Simulation summary

Task: estimate the rev-vdW-DF2 result for CH3CH(CH3)OH* dissociation to CH3CH(CH3)O* + H* on PF3/Ir(111) with 2.9 PF3 species/nm² (slab cell with a surface area of 1.03 nm²) (remark: this method missed its lab check on clean surfaces' barriers).
Answer: reaction barrier measured from the adsorbed reactant 0.74 eV and transition-state destabilization relative to the clean surface, both energies referenced to the gas (positive = less stable) -0.04 eV

Task: estimate the RPBE on rescaled r2SCAN geometries result for a freestanding (11-20) thin film (t = 1.13 nm) of MoP (molybdenum phosphide) [P-6m2] (7-atomic-layer slab, ordered O adsorption on the top side at a coverage of 5.6 × 10¹⁴ atoms/cm²) (remark: functionals differ widely on its moments).
Answer: Fermi-level DOS normalized per conductor atom 0.513 states/(eV atom)

Q: What does r2SCAN give for P42/nmc tetragonal Hf0.5Zr0.5O2:C (1.56% of anion sites) with charge-compensating V_O (1.56% of O sites) (unstressed, disorder represented by a single Hf16Zr16CO62 quasirandom cell) (remark: the same calculation in r2SCAN+rVV10 missed its lab check; the tetragonal cell is distorted, and is tetragonal only on average; the cell is held, and may deform if free)?
A: The average low-frequency dielectric constant at constant strain is 64.5, the smallest principal component of the clamped static dielectric tensor is 19.3, the median principal value of the static relative permittivity tensor, constant strain is 52.6 and the largest principal static dielectric constant at fixed strain is 121.6.

Q: What does LAK on r2SCAN geometries give for a Ga atom (bonded to 5 O; 2.55 Å from the defect) at interstitial H (charge +1; as a hydroxyl; nearest metals Zn at 2.5 Å, Zn at 2.5 Å, Ga at 2.5 Å, In at 2.7 Å and In at 3.2 Å) in amorphous 2:1:2 indium-gallium-zinc oxide (remark: such values missed their lab check; a learned potential made the glass)?
A: The C_Q(⁷¹Ga) is 23.0 MHz.

Task: estimate the result of a mean-field microkinetic model on r2SCAN+rVV10//rev-vdW-DF2 (worse than guessing on published processes) for Ni grown on Ni(111) by thermal ALD with Ni(CH2CHCH2)Cp as the precursor and N2H4 as the co-reactant (doses: 10 Pa for 2 s then 100 Pa for 10 s, with 5 s purges) (remark: this model missed its lab check; the model has no sink for the precursor's carbon, so any that stays limits growth; saturation is unsure, as dense layers rebuild the surface; no growth of Ni, with solid C favoured; that may be false, as this functional puts deposition too far uphill).
Answer: net growth per cycle of nickel at a deposition temperature of 100 °C 0.00 atoms/nm² and net growth per cycle of nickel at a deposition temperature of 200 °C 0.00 atoms/nm²

Task: estimate the CCSD(T)//ωB97X-D3(BJ) result for the gas-phase dissociation SbCl2(OSiMe3) → SbCl(OSiMe3) + Cl (remark: not checked against measurements).
Answer: bond cleavage energy at 0 K 3.54 eV

Task: estimate the HSE06-D3(BJ)//r2SCAN+rVV10 result for the reaction Al-O-H* + SiMe3(NMe2) → Al-O-SiMe3* + HNMe2 (next cycle's ligand exchange; following O-H* + AlMe3 → O-AlMe2* + CH4 and then O-AlMe2* + H2O → O-AlMe(OH)* + CH4 and then O-AlMe(OH)* + H2O → O-Al(OH)2* + CH4; the grafted Al is bonded to one O and one OH of the surface) on (101) surface of α-cristobalite SiO2 with 4.9 Q³ silanols per nm² (A_cell = 1.63 nm²) (remark: r2SCAN+rVV10 missed its lab check on barriers; a higher saddle may lie on the way; the barrier may be largely the molecule's release from another site; the saddle covers only a later part of the step; the starting surface has a lower form).
Answer: ΔE‡ relative to the adsorbed reactants 1.30 eV and barrier height measured from the separated reactants 0.02 eV

Q: What does DD-PBE0 on HSE06 geometries give for the hafnium–titanium complex (HfZr–TiZr) in baddeleyite (O2Zr) (charge -2, spin 1, about C1 symmetry, nucleus: Zr with 7 O at 1.98 to 2.32 Å, 3.93 Å from the atom with the most spin) (remark: not checked against measurements)?
A: The ⁹¹Zr quadrupole coupling constant C_Q is -33.2 MHz.